Simulation summary

compound & symmetry & functional & formation energy [eV/atom] \\
\hline
ScTi3C3N & P4/nmm & r2SCAN meta-GGA & -1.3 \\
BaSn2Bi & R-3m & r2SCAN+rVV10 & -0.6 \\
Cu2O7ThTi2 & Cmcm, #63 & HSE06 hybrid DFT & -2.7 \\
Pd2ZnAl & Fm-3m & r2SCAN meta-GGA & -0.7 \\